Simulation summary

[r2SCAN] (110)-oriented cubic indium titanium selenide InTi2Se4 surface (space group No. 227): vacuum work function = 4.73 eV
[r2SCAN] rhombohedral ZnGeSiO5 (space group No. 160): density = 4.01 g/cm^3, energy relative to competing phases = 248 meV per atom, crystal binding energy relative to isolated atoms = 5.02 eV atom⁻¹
[r2SCAN] NiBeSi (space group Cmce): enthalpy of formation = -0.27 eV atom⁻¹
[r2SCAN] cubic intermetallic HfMn3Rh4 (space group No. 229): modulus of elasticity in shear = 87 GPa, Young's modulus (Y) = 225 GPa